First-principles data

We ran DFT-PBE on a (112̄0)-oriented surface of GaAlSb₂ (space group R3m, No. 160) (6.6 Å film) (remark: doubtful: the gap is so narrow that the bands may be crossed or inverted) and found that its calculated Eg is 0.10 eV.

When a free-standing 2D crystal of ZrSSe (space group P3m1, No. 156) (1 layer) is calculated with DFT (LDA), the calculated Eg is 0.59 eV. In the lab, ZrSSe (P-3m1) shows a band gap of 1.46 eV (single crystal, n-type, approximate).

When a (0001)-oriented surface of beta-germanium(IV) nitride (4.6 Å film) is calculated with HSE06@PBE, the calculated Eg is 1.55 eV.

When Na₃BaSr₂P₃ (space group Amm2, No. 38) is calculated with GW (G0W0 from PBE), the calculated Eg is 2.05 eV.

When a free-standing 2D crystal of InGaSe₂ (space group R3m, No. 160) (3 layers) is calculated with DFT (r2SCAN), the calculated Eg is 1.09 eV.

When a (10-10) film of CV2 (about 10 Å thick, with W for the outermost V) is calculated with SCAN, the calculated Eg is 0.00 eV.

We ran DFT-PBE on a (1 0 0)-oriented surface of ZrTi₂O (space group Cmmm, No. 65) (4.7 Å film) and found that its calculated Eg is 0.00 eV.

We ran HSE06@PBE on a (0 0 1)-oriented surface of tetragonal zinc difluoride (7.8 Å film) and found that its calculated Eg is 5.98 eV. In experiments on bulk ZnF2 (P42/mnm), the band gap is 7.0 eV.